DFT results

Q: What does DFT (r2SCAN) give for V2ZnO6 (P-31m)?
A: The formation energy from the elements is -2.2 eV per atom.

Q: What does r²SCAN+rVV10 give for C8H5FeNO2 (P212121)?
A: The formation energy from the elements is -0.1 eV per atom.

Q: What does DFT (r2SCAN) give for ordered LiHf0.5Zr0.5RhGe (P-4m2)?
A: The formation energy from the elements is -0.8 eV per atom.

Q: What does DFT (r2SCAN) give for ordered TiFePtGa0.5Al0.5 (P-4m2)?
A: The formation energy from the elements is -0.7 eV per atom.

Q: What does DFT (r2SCAN) give for PaNa2S3 (C2/m)?
A: The formation energy from the elements is -1.8 eV per atom.

As measured, Mn2Sb (P4/nmm) has a formation enthalpy of -7.8 kcal/mol (298 K).
Task: estimate the DFT (r2SCAN) result for tetragonal Mn2Sb.
Answer: formation energy from the elements -0.2 eV per atom

Q: What does DFT (r2SCAN) give for Pt2Pd8Fe (C2/m)?
A: The formation energy from the elements is -0.1 eV per atom.

Task: estimate the r²SCAN+U result for BaCu3V2O10H2 (P-1).
Answer: formation energy from the elements -1.8 eV per atom

Task: estimate the r²SCAN+U+rVV10 result for VInPbCl6 (P312).
Answer: formation energy from the elements -1.3 eV per atom

Q: What does DFT (r2SCAN) give for ReK2Rb3O6 (C2/m)?
A: The formation energy from the elements is -1.8 eV per atom.

Q: What does DFT (r2SCAN) give for AlTi6Ge (P-6m2)?
A: The formation energy from the elements is -0.4 eV per atom.

Task: estimate the DFT (r2SCAN) result for Tl3B3Se10 (P-1).
Answer: formation energy from the elements -0.3 eV per atom

Task: estimate the r²SCAN+rVV10 result for Bi2MgSrBa (Cmc21).
Answer: formation energy from the elements -1.0 eV per atom

Task: estimate the r²SCAN+rVV10 result for SnCu2TlCl8 (P-1).
Answer: formation energy from the elements -1.0 eV per atom

Task: estimate the DFT (r2SCAN) result for ErNaP2S6 (P-1).
Answer: formation energy from the elements -1.1 eV per atom

Q: What does DFT (r2SCAN) give for Ti4GeC2Sb (P-6m2)?
A: The formation energy from the elements is -0.8 eV per atom.